compound  symmetry  system  theory  theoretical bandgap [eV]  lab value
MnMoAl  P4/nmm  -  HSE12  0.00  -
InLuY2Mg2  P-3m1, trigonal  -  DFT-LDA  0.00  -
SnCdPb2S4  Pmm2, orthorhombic  -  BEEF-vdW  0.00  -
ilmenite-type TiMgO3  -  uniaxially strained by -3% along [0001]  WC  3.53  unstrained TiMgO3 (R-3): band gap = 3.7 eV (298 K)